DFT results

Formula	Case	Method	Remark	Result
CH2 on hydroxylated monoclinic HfO2(-111) with 2.3 terminal and 2.3 bridging OH per nm²	not dissociated, surface concentration 0.76E14 cm-2	rev-vdW-DF2//r2SCAN+rVV10	not checked against measurements; at best metastable, as a reacted form is lower in r2SCAN+rVV10; a bond of the surface opens	adsorption energy (negative if bound) -2.81 eV
gaseous RhCp(NCMe)	name: (acetonitrile)(cyclopentadienyl)rhodium	binary-encounter-Bethe (BEB) theory on Hartree-Fock orbitals with an ωB97M-V threshold	not checked against measurements; Hartree-Fock's electronic state may differ from DFT's	total electron-impact ionization cross section at 8 eV 0.726 Å²; total electron-impact ionization cross section at 10 eV 1.93 Å²; total electron-impact ionization cross section at 12 eV 3.42 Å²; total electron-impact ionization cross section at 15 eV 5.90 Å²; total electron-impact ionization cross section at 20 eV 10.5 Å²; total electron-impact ionization cross section at 30 eV 17.5 Å²
OH-terminated α-cristobalite SiO2(101), 4.9 single SiOH/nm²	reaction O-InMe2* + H2O → O-InMe(OH)* + CH4 (co-reactant's ligand exchange; following O-H* + InMe3 → O-InMe2* + CH4; the grafted In is bonded to one O and one OH of the surface), periodic surface cell, 1.63 nm²	HSE06-D3(BJ)//r2SCAN+rVV10	r2SCAN+rVV10 missed its lab check on barriers	activation barrier (from the adsorbed state) 1.27 eV; transition-state energy (relative to the separated reactants) 0.49 eV; reverse barrier (from the adsorbed products) 1.56 eV
non-crystalline Si3N4 with 4.3 surface NH2 and 4.3 surface NH per square nanometer	reaction [CH3O3S]* + MoCl5 → Cl* + [CH3O3S]MoCl4 at a full inhibitor layer of methanesulfonic acid (bound by MeSO3H + NH2* → CH3SO3* + NH3; 3.4 per nm²), less one molecule per cell,, 1.16 nm² surface unit cell, gas-phase pressure of 10 Pa	transition-state theory on r2SCAN+rVV10	not checked against measurements; from a constrained structure, not a true saddle; its edge-sharing tetrahedra may be unusually reactive; one patch of a glass that a learned potential made; the slab has a lower form; with estimated vibrations	log10 of the prefactor of the reaction from the adsorbed state in s⁻¹ (400 °C) 13.2; log10 of the rate constant of the reaction from the adsorbed state in s⁻¹ (400 °C) -10.6
Nb at the Σ19 (116)[1-10] symmetric tilt grain boundary in bcc Mo	substituting for Mo 2.6 Å from the boundary plane, one solute atom per 0.61 nm²	r2SCAN	this method missed its lab check	segregation energy from a substitutional site in bulk Mo (negative if bound) 0.10 eV
clean (0001) surface of ruthenium	Co atom (in C6H5CoO; bonded to 6 C, and to 3 Ru of the surface) of reacted CoCp(CO)2 (split into C6H5CoO (on Ru) and CO (on Ru)), adsorption density 0.99 nm⁻²	r2SCAN ΔSCF on r2SCAN+rVV10 geometries	not checked against measurements; other products may be lower; less sure for a transition metal in a compound	core-level Co 2p3/2 binding-energy shift (relative to Co bonded to 7 C in gaseous CoCp(CO)2, after adding the adsorbate-free surface's work function) -2.68 eV; initial-state part of the Co 2p3/2 shift (relative to Co bonded to 7 C in gaseous CoCp(CO)2, after adding the adsorbate-free surface's work function) 0.51 eV; final-state (screening) part of the Co 2p3/2 shift (relative to Co bonded to 7 C in gaseous CoCp(CO)2, after adding the adsorbate-free surface's work function) -3.19 eV
Si(111) with one Cl on each top Si atom	etch step H(g) → H (on its neighbour Si), with none of the surface's bonds parted (the first reaction of H• near the Si-Si back bond of (*Si)3SiCl), 1.15 nm^2 surface supercell	HSE06-D3(BJ)//r2SCAN+rVV10 with a CCSD(T) cluster correction	not checked against measurements	adsorption energy before reaction (negative if bound) -0.01 eV; reaction energy (from the separated reactants to the product) -0.12 eV
aqueous-phase scission of the germanium–oxygen bond in GeF3-OGe(OH)3 (a molecular model for GeO2) by H2O2 (whose oxygen–oxygen bond stays intact)	3 extra explicit H2O, [etchant] = 1 M, associative alternative to the lowest pathway found	LC-ωPBE-D3(BJ)/SMD//B3LYP-D4	this method missed its lab check; rough, as a constrained structure stands in for a saddle	Gibbs energy barrier at 25 °C (largest rise from the reactants or any minimum reached first) 45.2 kJ/mol